## ZnP2O4H4 in Pmma, neutral phosphorus self-interstitial (P_i), supercell size: 44 atoms, reference: pure elements
rVV10 results
defect formation enthalpy ΔH_f: 1.31 eV

## SrCuAs in I41md, neutral Cu-on-As antisite, 54-atom cell, from the pure elements
DFT (LDA) results
remark: doubtful: it includes the strain energy of another functional's geometry
defect formation enthalpy ΔH_f: 2.83 eV

## Al6As5Sb in P3m1, neutral arsenic antisite on the aluminum site (AsAl) (site 4 of 6), supercell size: 48 atoms, reference: pure elements
DFT-PBEsol results
defect formation enthalpy ΔH_f: 2.10 eV

## ordered Sn0.25Si0.75 in Cm, neutral silicon antisite on the tin site (SiSn), 40-atom supercell, Sn-rich conditions
r²SCAN+rVV10 results
defect formation enthalpy ΔH_f: -0.64 eV

## W2Mo2S5Te3 in P3m1, neutral O interstitial, 48-atom cell, from the pure elements
DFT (LDA) results
remark: doubtful: it includes the strain energy of another functional's geometry
defect formation enthalpy ΔH_f: -1.78 eV

## Mg8Pd2Sn3 intermetallic in Cmmm, neutral magnesium-site vacancy (VMg) (9-fold site), supercell size: 26 atoms, reference: pure elements
DFT-r2SCAN results
defect formation enthalpy ΔH_f: 0.76 eV

## Y2ScNiCu2Al3 in Amm2, neutral copper-site vacancy (VCu), supercell size: 36 atoms, reference: pure elements
DFT-r2SCAN results
defect formation enthalpy ΔH_f: 0.97 eV

## In4Ga4SeTe7 in Pm, neutral gallium-site vacancy (VGa) (site 1 of 4), supercell size: 32 atoms, reference: pure elements
rVV10 results
defect formation enthalpy ΔH_f: 1.56 eV

## rock-salt tin monoselenide, neutral lithium interstitial (Li_i), 32-atom supercell, Sn-rich conditions
DFT-r2SCAN results
remark: doubtful
defect formation enthalpy ΔH_f: -0.55 eV

## zirconium titanium oxide Zr6Ti12O in R-3m, neutral zirconium-site vacancy (VZr), supercell size: 38 atoms, reference: pure elements
DFT-HSE06 results
remark: doubtful: it includes the strain energy of another functional's geometry
defect formation enthalpy ΔH_f: 2.65 eV

## cadmium zinc oxide CdZn6O7 in Imm2, neutral oxygen-site vacancy (VO) (site 4 of 4), supercell size: 28 atoms, reference: pure elements
DFT-PBEsol results
defect formation enthalpy ΔH_f: 2.67 eV

## Nb4V2CN5 in P3m1, neutral C vacancy, 48-atom cell, from the pure elements
r²SCAN+D3(BJ)-ATM results
defect formation enthalpy ΔH_f: 1.55 eV

## Al7P3As3Sb in Imm2, neutral aluminum-site vacancy (VAl) (site 3 of 7), supercell size: 28 atoms, reference: pure elements
DFT (LDA) results
remark: doubtful: it includes the strain energy of another functional's geometry
defect formation enthalpy ΔH_f: 3.72 eV

## Ca2SnGeSe4 in P2/m, neutral Se vacancy (next to 3 Ca, 1 Ge and 2 Sn), 32-atom cell, from the pure elements
optB88-vdW results
defect formation enthalpy ΔH_f: 3.04 eV

## Pb7S3Se4 in C2/m, neutral Pb vacancy (next to 2 S and 4 Se), 28-atom cell, from the pure elements
PET-OMat-S (machine-learned potential) results
defect formation enthalpy ΔH_f: 1.84 eV

## tantalum tungsten molybdenum phosphide Ta2W2Mo3P7 in P3m1, neutral tantalum self-interstitial (Ta_i), supercell size: 56 atoms, reference: pure elements
GAM results
remark: doubtful: it includes the strain energy of another functional's geometry
defect formation enthalpy ΔH_f: 4.09 eV

## Hf3ZrC3N in Cm, neutral C vacancy (site 3 of 6), 48-atom cell, from the pure elements
DFT-r2SCAN results
defect formation enthalpy ΔH_f: 2.09 eV

## lanthanum rhodium platinum boride LaRh2PtB in P4/mmm, neutral platinum-site vacancy (VPt), supercell size: 30 atoms, reference: pure elements
DFT-PBEsol results
defect formation enthalpy ΔH_f: 1.20 eV

## TiSn3S6Se2 in P-3m1, neutral Se vacancy, 36-atom cell, from the pure elements
PET-OMat-S+D3(BJ) (machine-learned potential) results
remark: doubtful
defect formation enthalpy ΔH_f: 1.22 eV

## vanadium gallium germanide V5GaGe2 in C2/c, neutral germanium antisite on the vanadium site (Ge_V) (6-fold site), supercell size: 32 atoms, reference: pure elements
r²SCAN+SOC results
remark: doubtful: it includes the strain energy of another functional's geometry
defect formation enthalpy ΔH_f: 1.93 eV

## GaAl3P2As2 in P3m1, neutral arsenic antisite on the phosphorus site (AsP) (next to 4 Al), supercell size: 32 atoms, reference: pure elements
PET-OMat-S (machine-learned potential) results
defect formation enthalpy ΔH_f: 0.28 eV

## hafnium tantalum niobium nitride HfTa2Nb3N6 in P-6m2, neutral nitrogen self-interstitial (N_i), supercell size: 48 atoms, reference: pure elements
DFT-HSE06 results
remark: doubtful: it includes the strain energy of another functional's geometry
defect formation enthalpy ΔH_f: 4.45 eV

## ordered CoGe0.375Si0.625 in R3, neutral cobalt antisite on the germanium site (CoGe), supercell size: 64 atoms, reference: pure elements
r²SCAN+rVV10 results
remark: doubtful: the cells may be in different spin or electronic states, so their differences needn't come from the stated change
defect formation enthalpy ΔH_f: 0.66 eV

## MgZn2Te3 in Cmc21, neutral Zn-on-Mg antisite, 24-atom cell, from the pure elements
DFT-PBEsol results
defect formation enthalpy ΔH_f: 0.86 eV

## NaHCN2 in Pbcm, neutral nitrogen-site vacancy (VN) (3-fold site), supercell size: 40 atoms, reference: pure elements
DFT (LDA) results
remark: doubtful: it includes the strain energy of another functional's geometry
defect formation enthalpy ΔH_f: 3.76 eV

## palladium silver boride Pd2AgB in R3m, neutral palladium-site vacancy (VPd) (site 2 of 2), supercell size: 28 atoms, reference: pure elements
BEEF-vdW results
remark: doubtful: it includes the strain energy of another functional's geometry
defect formation enthalpy ΔH_f: 1.78 eV

## Ba2Au3Sn4As in P-4m2, neutral Sn vacancy (site 2 of 3), 30-atom cell, from the pure elements
DFT-PBEsol results
remark: doubtful
defect formation enthalpy ΔH_f: 1.36 eV

## tantalum tungsten molybdenum selenide TaW2MoSe8 in Cm, neutral tungsten-site vacancy (VW) (site 2 of 2), supercell size: 24 atoms, reference: pure elements
PET-OMat-S (machine-learned potential) results
remark: doubtful: it includes the strain energy of another functional's geometry
defect formation enthalpy ΔH_f: 3.71 eV

## platinum bismuth antimonide PtBiSb in P213, neutral antimony antisite on the bismuth site (SbBi), supercell size: 24 atoms, reference: pure elements
DFT-r2SCAN results
defect formation enthalpy ΔH_f: -0.33 eV

## indium gallium aluminum oxide In2GaAlO6 in P1, neutral indium-site vacancy (VIn) (4-fold site), supercell size: 30 atoms, reference: pure elements
DFT-r2SCAN results
remark: doubtful: two programs disagree under PBEsol
defect formation enthalpy ΔH_f: 7.74 eV

## TaIr5Al4 intermetallic in P4/mmm, neutral tantalum antisite on the aluminum site (TaAl) (site 1 of 2), supercell size: 40 atoms, reference: pure elements
SCAN+rVV10 results
remark: doubtful: it includes the strain energy of another functional's geometry
defect formation enthalpy ΔH_f: 1.29 eV

## In3GaAl4N8 in P3m1, neutral Al vacancy (site 2 of 4), 48-atom cell, from the pure elements
r²SCAN+D4 results
defect formation enthalpy ΔH_f: 8.81 eV